DFT results

[rigid-ion Morse (force field)] TiZrSrBaO6 [#6] (remark: doubtful): shear modulus (VRH average) = 95.38 GPa, VRH-averaged elastic modulus E = 241.5 GPa, highest phonon frequency at q = 0 for the cell used in the calculation = 900.9 1/cm, Poisson's ratio (Hill) = 0.266, polycrystalline longitudinal elastic wave velocity vl = 7.269 km/s, transverse acoustic velocity vT in polycrystalline form = 4.104 km/s
[SevenNet-l3i5+D3(BJ) (machine-learned potential)] ZnHgMg2Se4 [#8]: shear modulus (VRH average) = 14.43 GPa, VRH-averaged elastic modulus E = 39.50 GPa
[PET-MAD-S 1.6 (machine-learned potential)] Al2Sc3N5 [#12]: shear modulus (VRH average) = 169.4 GPa, VRH-averaged elastic modulus E = 401.3 GPa, highest phonon frequency at q = 0 for the cell used in the calculation = 709.0 1/cm, Poisson's ratio (Hill) = 0.184, polycrystalline longitudinal elastic wave velocity vl = 10.15 km/s, transverse acoustic velocity vT in polycrystalline form = 6.315 km/s
[GGA-PBEsol] SnGe2N4 [#6]: shear modulus (VRH average) = 56.20 GPa, VRH-averaged elastic modulus E = 145.6 GPa, Poisson's ratio (Hill) = 0.296, Vickers hardness (empirical model) = 8.486 GPa, polycrystalline longitudinal elastic wave velocity vl = 5.879 km/s, transverse acoustic velocity vT in polycrystalline form = 3.166 km/s
[MACE-MPA-0 (machine-learned potential)] InNi2Sb [#31]: shear modulus (VRH average) = 26.78 GPa, VRH-averaged elastic modulus E = 73.31 GPa
[MACE-MPA-0 (machine-learned potential)] NbYO4 [#4]: shear modulus (VRH average) = 63.21 GPa, VRH-averaged elastic modulus E = 163.0 GPa
[Stillinger-Weber (force field)] Hg4S2TeSe [#6]: shear modulus (VRH average) = 19.08 GPa, VRH-averaged elastic modulus E = 51.39 GPa, highest phonon frequency at q = 0 for the cell used in the calculation = 339.8 1/cm, energy of mixing ΔE_mix (reference states: Hg2SSe and Hg2STe, both in space group Pmn21) = 2.591 meV/atom, Poisson's ratio (Hill) = 0.347, polycrystalline longitudinal elastic wave velocity vl = 3.184 km/s
[PET-OMAD-S+D3(BJ) (machine-learned potential)] Mo2W2Se6TeS [#156]: shear modulus (VRH average) = 46.95 GPa, VRH-averaged elastic modulus E = 116.1 GPa, c11 = 200.3 GPa, c12 = 55.79 GPa, c13 = 25.91 GPa, c33 = 97.19 GPa